Computed values

Mg_Si substitutional defect at the (110) twin boundary in MnP-type NiSi, substituting for Si 1.0 Å from the boundary plane, one solute atom per 0.68 nm²; r2SCAN meta-GGA (remark: not checked against measurements); bulk-to-segregation-site energy difference for the solute, substitutional in bulk NiSi as reference (negative = exothermic segregation) 0.35 eV